Calculated properties

near-interface O vacancy with incorporated F in the Al2O3/Si(001) stack, 0.2 Å into the amorphous Al2O3 from interface 1, the upper (001) face of Si against Al2O3; TASK (remark: one site in one model; a metastable level in HSE06; the same calculation in HSE06 missed its lab check); trap energy ET − EV for the 0/-1 transition, referenced to the Si valence band 0.12 eV
one added water molecule (whole or as two hydroxyls) in amorphous In-Ga oxide (In:Ga = 3:1), at a site beside a void where it rests at charge 0 as two hydroxyls, with O bonded to Ga at 1.85 Å, In at 2.14 Å, and O bonded to In at 2.13 Å, In at 2.63 Å, Fermi level at the conduction band minimum, against water vapour; HSE06 (relaxed in HSE06) (remark: a learned potential made the glass; not checked against measurements, and a related check on crystals missed; without dispersion; one site in one model); ΔEf (charge 0) -0.84 eV
substitutional In at the Cu site 1.0 Å below the Al-terminated θ-CuAl2(001) surface, indium relaxes away from the ideal site; RPBE on rescaled rev-vdW-DF2 geometries (remark: the same calculation in rev-vdW-DF2 missed its lab check on pure metals); energy change on replacing one copper atom with indium drawn from gaseous InH3 less 3/2 H2, the removed atom going to solid copper -1.00 eV; energy change on moving the impurity to this site from an equivalent site 3.5 Å below the surface -1.23 eV
amorphous InGaZnO4 (cooled at 270 K/ps), Ga atom (neighbours O at 1.83, 1.86 and 1.93 Å; H at 1.59 Å; nearest metal Ga at 3.12 Å; 1.59 Å from the defect) at an O vacancy holding one H (charge +1; as H on metal; the missing O was bonded to 2 In, 1 Ga and 1 Zn; nearest metals Ga at 1.8 Å, Zn at 2.2 Å, In at 2.6 Å, In at 2.8 Å and Ga at 3.3 Å); LAK ΔSCF on r2SCAN geometries (remark: not checked against measurements; a learned potential made the glass; without the cell's charged background, about 0.2 eV higher per unit of positive charge); ΔEB(Ga 2p) with respect to the pristine-film Ga average 0.17 eV
rock-salt magnesium oxide, interstitial aluminum (Al_i), charge state +3; GGA-PBEsol; Al-O bond length (4 nearest O atoms) 1.73 Å; longitudinal force constant ΦL(Al–O) for the 4 O atoms nearest to Al 18.6 eV/Å²; Al-Mg bond length (4 nearest Mg atoms) 2.32 Å; longitudinal force constant ΦL(Al–Mg) for the 4 Mg atoms nearest to Al 9.7 eV/Å²
MoCl4 + CH3OH → Mo(CH3O)Cl3 + HCl (gas-phase protonolysis); PW6B95-D3(BJ)//ωB97X-D3(BJ) (remark: the same calculation in ωB97M-V missed its lab check on activation energies; the saddle lies below the separated products); H(TS) − H(separated reactants) at 298 K on the triplet (S = 1) surface 4.1 kJ/mol
one Ge-for-Si substitution 2.5 Å deep in tetragonal WSi2(112) with Si termination; rev-vdW-DF2; Ge z-coordinate relative to the top atoms of the clean slab (positive towards vacuum) -2.50 Å; Ge displacement from the ideal lattice site 0.03 Å; shortest d(Ge–Si) 2.58 Å; shortest d(Ge–W) 2.63 Å; Ge Bader charge -0.15 e; maximum displacement of the host atoms 0.23 Å
reaction Al(CH3CH(CH2)CH3)2(EtCp)* → Al(CH3CH(CH2)CH3)(EtCp)* + CH3CH(CH2)CH3* on Al/Ir-terminated IrAl(110); RPBE//rev-vdW-DF2 (remark: only an estimate, as no saddle converged); activation energy from the adsorbed reactant 0.45 eV; energy of the activated complex relative to the reactant in the gas phase -0.06 eV